- clean α-Al2O3(0001) surface, ordered monolayer of the carboxylic acid C11H5F17O2 (R-COOH → RCOO* + H*, R = 1H,1H,2H,2H-perfluorodecyl, H* on a surface anion), molecular coverage 2.04 nm⁻², 2 per periodic cell: optB88-vdW on rev-vdW-DF2 geometries (remark: this kind of calculation missed its lab check; such changes were mostly too negative; a surface atom has sunk, which raises the work function, and another form may be as low) change in work function on coating (the step in the vacuum level, with no band bending) 0.28 eV
- clean Mo(110), ordered monolayer of the amine C6H7N (R-NH2 → RNH2*, R = phenyl), molecular coverage 4.77 nm⁻², 2 per periodic cell: optB88-vdW on rev-vdW-DF2 geometries (remark: this kind of calculation missed its lab check; such changes were mostly too negative; noisy by about 0.05 eV) change in work function on coating -2.20 eV
- clean Cu(100), ordered monolayer of the thiol C6H6S (R-SH → RS* + ½ H2, R = phenyl), molecular coverage 4.51 nm⁻², 2 per periodic cell: BEEF-vdW on rev-vdW-DF2 geometries (remark: this kind of calculation missed its lab check; without the metal adatoms that real thiolates bind; such changes were mostly too negative) change in work function on coating -1.35 eV
- clean W(110), ordered monolayer of the sulfonic acid C6H6O3S (R-SO3H → RSO3* + ½ H2, R = phenyl), molecular coverage 4.04 nm⁻², 2 per periodic cell: optB88-vdW on rev-vdW-DF2 geometries (remark: this kind of calculation missed its lab check; such changes were mostly too negative; noisy by about 0.05 eV) change in work function on coating -3.09 eV
- bare Ru(0001), ordered monolayer of the carboxylic acid C11H5F17O2 (R-COOH → RCOO* + ½ H2, R = 1H,1H,2H,2H-perfluorodecyl), 2.27 molecules per nm², 1 per cell: r2SCAN+rVV10 on rev-vdW-DF2 geometries (remark: this kind of calculation missed its lab check; such changes were mostly too negative) change in work function on coating -0.73 eV
- clean (-111) surface of monoclinic HfO2, ordered monolayer of the thiol C11H22S (R-SH → RS* + H*, R = undec-10-enyl, H* on a surface anion), molecular coverage 2.29 nm⁻², 1 per periodic cell: BEEF-vdW on rev-vdW-DF2 geometries (remark: this kind of calculation missed its lab check; such changes were mostly too negative) change in work function on coating (the step in the vacuum level, with no band bending) -0.67 eV
- clean (001) surface of monoclinic WO3, ordered monolayer of the thiol C10H5F17S (R-SH → RS* + H*, R = 1H,1H,2H,2H-perfluorodecyl, H* on a surface anion), molecular coverage 3.69 nm⁻², 2 per periodic cell: optB88-vdW on rev-vdW-DF2 geometries (remark: this kind of calculation missed its lab check; such changes were mostly too negative; protons moved, so the layer isn't quite the equation's product) change in work function on coating (the step in the vacuum level, with no band bending) -0.46 eV